Computed values

Co-doped Cu(111) with 0.25 ML Co substituted in the surface layer by DFT (PBEsol) (remark: the added element's arrangement is assumed) → d-band centre of top-layer Co relative to the Fermi level -1.06 eV, d-band centre of top-layer Cu relative to the Fermi level -2.46 eV
O/Co(0001) at 0.25 ML coverage by RPBE (remark: the added element's arrangement is assumed) → d-band centre of top-layer Co relative to the Fermi level -1.46 eV